Calculated properties

Formula	System	Functional	Remark	Heat of reaction at 298 K (ΔH) [eV]
the reaction Ru(chd)(CO)3(g) → Ru(s) + C6H6(g) + 3 CO(g) + H2(g)	chd: 1,3-cyclohexadiene	ωB97M-V with measured sublimation enthalpies	this method missed its lab check	1.03
molybdenum deposition via Mo(CO)6(g) + 3 O2(g) → Mo(s) + 6 CO2(g)	-	CCSD(T) with measured sublimation enthalpies	-	-14.86